Compound, System, Theory, Remark, Result
F-43m SiGe containing 3.7×10²⁰ cm⁻³ of Mg_Ge defects (1.56% of Ge sites), "ordered alloy, periodic array of neutral dopants, at the undoped r2SCAN lattice, no spin-orbit coupling", TASK on r2SCAN geometries, not checked against measurements; its carriers are neither clearly free nor bound, energy of the conduction valley at L relative to the band edge (undoped host) 0.541 eV; change on doping in the energy of the conduction valley at L relative to the band edge -0.007 eV
a-Al2O3/a-In3GaZn2O8 stack, "O atom (bonded to 1 H at 1.00 Å, 2 In at 2.18 to 2.30 Å and 1 Al at 2.23 Å; bonded to the added H and Al; 6.7 Å into the amorphous In3GaZn2O8 from the interface) at Al on In's site with added H (charge +1; 6.9 Å into the amorphous In3GaZn2O8 from the interface) in a stack", HSE06 ΔSCF, atoms' shifts narrowly missed their lab check; one small model of the interface, core-level O 1s binding-energy shift (relative to the same atom without the defect) 1.84 eV
gas-phase dissociation LaEt2(NH2)⁻ → LaEt(NH2) + C2H5⁻, -, ωB97M-V//ωB97X-D3(BJ), not checked against measurements, dissociation energy at 0 K 3.08 eV
4H-SiC, "Mg-B pair (MgSi–BSi), 4H polytype, charge +1, spin 1, on the quasi-cubic site of Si and the quasi-cubic site of Si, about C1 symmetry, nucleus: C with 3 Si at 1.86 to 1.87 Å and 1 Mg at 2.19 Å, 3.37 Å from the atom with the most spin", r2SCAN on HSE06 geometries, in a test radical the isotropic part was over 25% off the all-electron value, isotropic ¹³C hyperfine coupling a 32.4 MHz; axial ¹³C hyperfine coupling b (A∥ = a + 2b) 18.6 MHz